First-principles data

VPt3 (space group Pm-3m), Zr substituting for Pt, 1 in 24; SOGGA (remark: doubtful: it includes the strain energy of another functional's geometry); substitution energy: -0.52 eV